{"compound": "B1 Ba1 O3 P1 Sr2", "space_group": "P6₃mc", "method": "HSE06", "remark": "doubtful: it includes the strain energy of another functional's geometry", "energy of mixing ΔE_mix (reference states: Sr₃BPO₃ and Ba₃BPO₃, both in space group P63/mmc) [meV/atom]": -4.483}